With rev-vdW-DF2, we obtain for CsRbMg2Cl6 (Fm-3m) a ΔH$_{mix}$ relative to RbMgCl$_3$ (Pm-3m) and CsMgCl$_3$ (Pm-3m) of 1.563 meV/atom.
Calculations on AlAs$_3$BGa (P3m1, no. 156) with GGA-PBEsol yield a C33 of 196.2 GPa, a C44 of 43.74 GPa, a Poisson's ratio (Voigt–Reuss–Hill average) of 0.247, a calculated Vickers hardness (empirical relation) of 7.561 GPa, a polycrystalline longitudinal elastic wave velocity v$_l$ of 5.653 km/s and a polycrystalline shear wave velocity of 3.275 km/s.
With HSE, we obtain for Rb2AuCuSe2 (C2/m) an E$_f$ of -0.84 eV per atom.
Calculations on Au3AsTe4 (I-42m) (+2.25% biaxial strain in the (001) plane) with GGA-PBEsol yield a volume of 30.2 Å³/atom.
Calculations on MnSnTe$_4$Tl$_2$ (I-42m, no. 121) with r²SCAN yield a net spin moment of 0.00 Bohr magnetons per atom.
Calculations on NSc$_2$Sn (R-3m, no. 166) with SevenNet-0 (machine-learned potential) yield an E$_f$ of -1.32 eV per atom.
Calculations on AuMg$_3$Zn$_2$ (Amm2, no. 38) with PBEsol+D3(BJ) yield a N(E) within ~0.2 eV of E$_F$ of 0.228 states/eV per atom.
Calculations on Na2CdOTe (P4/mmm) with r²SCAN (remark: doubtful: two programs disagree under PBEsol) yield a unit-cell parameter c of 4.491 Å.
Calculations on AgCr$_2$O$_8$Sc (I-4m2, no. 119) (external pressure of 2.5 GPa) with M06 yield a calculated E$_{gap}$ of 2.73 eV.
With r²SCAN, we obtain for B$_6$MoZr$_2$ (P6/mmm, no. 191) a N(E) within ~0.2 eV of E$_F$ of 0.385 states/eV per atom.
With GGA-PBEsol, we obtain for Cd$_3$O$_4$Zn (Cmmm, no. 65) a lowest optical-branch frequency at the BZ center (negative for an imaginary mode) of 38.72 cm⁻¹.
Calculations on BiLiO$_6$Sc$_2$ (R3, no. 146) with BEEF-vdW (remark: doubtful) yield a reciprocal of the direction-averaged inverse hole effective mass of 2.837 m_0.